DFT results

formula & symmetry & case & theory & remark & result \\
\hline
hexagonal MgCaSi & P-6m2 & - & DFT-PBE & - & D(E) averaged from about 0.2 eV below to about 0.2 eV above E$_{F}$ 0.487 states/eV per atom; ⟨v$_{F}$⟩ 5.823 10⁵ m/s \\
rhombohedral NbTiCN & R3m & (11-20) face, 4.6 Å thick film & vdW-DF-C09 & doubtful & D(E) averaged from about 0.2 eV below to about 0.2 eV above E$_{F}$ 0.488 states/eV per atom \\
tetragonal Al$_{3}$Ru$_{2}$ & I4/mmm & (001) face, 21.4 Å thick film & DFT-r2SCAN & doubtful & D(E) averaged from about 0.2 eV below to about 0.2 eV above E$_{F}$ 0.207 states/eV per atom \\
rock salt AlAs & - & (001) face, 7.9 Å thick film & PBEsol+SOC & - & D(E) averaged from about 0.2 eV below to about 0.2 eV above E$_{F}$ 0.534 states/eV per atom \\
WZrC$_{2}$ & - & thin film exposing the (11-20) face, ≈9-Å-thick layer with the outermost W substituted by Nb, indices in the ordered crystal's lattice basis & DFT-PBEsol & - & D(E) averaged from about 0.2 eV below to about 0.2 eV above E$_{F}$ 0.513 states/eV per atom \\
Co3Pd2 & I4/mmm & - & DFT-PBE & - & D(E) averaged from about 0.2 eV below to about 0.2 eV above E$_{F}$ 0.965 states/eV per atom; spin polarization around the Fermi energy -70.14 %; largest atomic spin magnetic moment 1.911 μ_B \\
monoclinic RhMnP$_{4}$ & P2/m & (110) face, 4.8 Å thick film & DFT-r2SCAN & doubtful & D(E) averaged from about 0.2 eV below to about 0.2 eV above E$_{F}$ 0.252 states/eV per atom \\
Ni2AuAg & C2/m & - & DFT-r2SCAN & - & D(E) averaged from about 0.2 eV below to about 0.2 eV above E$_{F}$ 0.939 states/eV per atom; ⟨v$_{F}$⟩ 3.607 10⁵ m/s; spin polarization around the Fermi energy -65.59 %; largest atomic spin magnetic moment 0.704 μ_B \\
rutile VO$_{2}$ & P4$_{2}$/mnm & - & DFT-r2SCAN & - & D(E) averaged from about 0.2 eV below to about 0.2 eV above E$_{F}$ 0.778 states/eV per atom \\
SnCu & - & (10-10) film, about 7 Å thick, with Al for the outermost Sn & DFT-PBEsol & doubtful & D(E) averaged from about 0.2 eV below to about 0.2 eV above E$_{F}$ 0.432 states/eV per atom \\
orthorhombic MoTa$_{2}$CN$_{2}$ & Amm2 & (010) face, 9.1 Å thick film & DFT-PBEsol & - & D(E) averaged from about 0.2 eV below to about 0.2 eV above E$_{F}$ 0.650 states/eV per atom \\
Ta2WSi6 & C222 & - & DFT-PBEsol & - & D(E) averaged from about 0.2 eV below to about 0.2 eV above E$_{F}$ 0.288 states/eV per atom \\
hexagonal TiWC$_{2}$ & P-6m2 & (11-20) face, 5.4 Å thick film & DFT-PBE & doubtful: the k-mesh, or the interpolation on it, may be too coarse & D(E) averaged from about 0.2 eV below to about 0.2 eV above E$_{F}$ 0.462 states/eV per atom \\
tetragonal SnCuO$_{2}$ & P4mm & 2D sheet, N = 2 layers & PBE+D3(BJ) & doubtful & D(E) averaged from about 0.2 eV below to about 0.2 eV above E$_{F}$ 0.310 states/eV per atom \\
PdSi & - & thin film exposing the (001) face, approximately 12 Å thick, with Ge on the outermost Si sites & DFT-PBEsol & - & D(E) averaged from about 0.2 eV below to about 0.2 eV above E$_{F}$ 0.387 states/eV per atom \\
trigonal Al$_{3}$CuCo & P3m1 & (11-20) face, 8.1 Å thick film & WC & - & D(E) averaged from about 0.2 eV below to about 0.2 eV above E$_{F}$ 0.484 states/eV per atom \\
tetragonal NiCoHfSi$_{2}$ & I-4m2 & (100) face, 5.6 Å thick film & DFT-PBE & - & D(E) averaged from about 0.2 eV below to about 0.2 eV above E$_{F}$ 0.940 states/eV per atom; spin polarization around the Fermi energy -5.20 %; largest atomic spin magnetic moment 0.289 μ_B \\
trigonal TaTiN$_{2}$ & P-3m1 & - & r²SCAN+SOC & - & D(E) averaged from about 0.2 eV below to about 0.2 eV above E$_{F}$ 0.562 states/eV per atom; ⟨v$_{F}$⟩ 3.464 10⁵ m/s \\
NiZr & - & thin film exposing the (010) face, approximately 15 Å thick, with Hf on the outermost Zr sites & DFT-PBE & - & D(E) averaged from about 0.2 eV below to about 0.2 eV above E$_{F}$ 0.829 states/eV per atom \\
LiInO & - & thin film exposing the (110) face, ≈9-Å-thick layer with the outermost In substituted by Ag, indices in the ordered crystal's lattice basis & DFT-PBE & - & D(E) averaged from about 0.2 eV below to about 0.2 eV above E$_{F}$ 0.197 states/eV per atom \\
tetragonal Al$_{2}$RhRu & P4/mmm & (110) face, 4.2 Å thick film & DFT (LDA) & - & D(E) averaged from about 0.2 eV below to about 0.2 eV above E$_{F}$ 1.023 states/eV per atom \\
hexagonal NbSSe & P6$_{3}$mc & - & DFT-PBE & - & D(E) averaged from about 0.2 eV below to about 0.2 eV above E$_{F}$ 0.907 states/eV per atom \\
rhombohedral CoRh & R-3m & (10-11) face, 4.5 Å thick film & DFT-r2SCAN & - & D(E) averaged from about 0.2 eV below to about 0.2 eV above E$_{F}$ 1.009 states/eV per atom; spin polarization around the Fermi energy -23.69 %; largest atomic spin magnetic moment 2.135 μ_B \\
tetragonal Au$_{2}$Mn & I4/mmm & (001) face, 13.0 Å thick film & DFT-PBEsol & - & D(E) averaged from about 0.2 eV below to about 0.2 eV above E$_{F}$ 0.502 states/eV per atom; spin polarization around the Fermi energy -41.53 %; largest atomic spin magnetic moment 3.797 μ_B \\
WCu & P4/nmm & (100) surface, 6.4 Å film & DFT-PBEsol & - & D(E) averaged from about 0.2 eV below to about 0.2 eV above E$_{F}$ 0.602 states/eV per atom \\
SrCa5 & C2/m & - & DFT-r2SCAN & - & D(E) averaged from about 0.2 eV below to about 0.2 eV above E$_{F}$ 1.156 states/eV per atom \\
Ni2AsBi & P-6m2 & (11-20) surface, 3.8 Å film & DFT-PBEsol & - & D(E) averaged from about 0.2 eV below to about 0.2 eV above E$_{F}$ 0.590 states/eV per atom \\
B2 CoFe & Pm-3m & (110) surface, 7.9 Å film & DFT-PBEsol & - & D(E) averaged from about 0.2 eV below to about 0.2 eV above E$_{F}$ 0.676 states/eV per atom; spin polarization around the Fermi energy -56.54 %; largest atomic spin magnetic moment 2.843 μ_B \\
orthorhombic W$_{2}$TaCN$_{2}$ & Amm2 & (010) face, 17.6 Å thick film & DFT-PBE & - & D(E) averaged from about 0.2 eV below to about 0.2 eV above E$_{F}$ 0.318 states/eV per atom \\
hexagonal Mg$_{2}$Ca & P6$_{3}$/mmc & (10-10) face, 16.2 Å thick film & DFT-r2SCAN & - & D(E) averaged from about 0.2 eV below to about 0.2 eV above E$_{F}$ 0.689 states/eV per atom \\
orthorhombic MnP & Pnma & (001) face, 5.8 Å thick film & DFT-r2SCAN & doubtful & D(E) averaged from about 0.2 eV below to about 0.2 eV above E$_{F}$ 1.210 states/eV per atom \\
rock-salt ScN & Fm-3m & (001) surface, 11.2 Å film & DFT-PBE & - & D(E) averaged from about 0.2 eV below to about 0.2 eV above E$_{F}$ 0.016 states/eV per atom \\